Computed values

| compound | space group | system | functional | remark | surface energy [J/m2] |
|---|---|---|---|---|---|
| ScZrGe | P4/nmm | (001) surface, 22.5 Å film | r²SCAN+rVV10 | doubtful: it includes the strain energy of another functional's geometry | 1.2 |